When W3Se2Te4 in P-6m2 is calculated with N12-SX, the calculated VBM–CBM gap is 0.7 eV.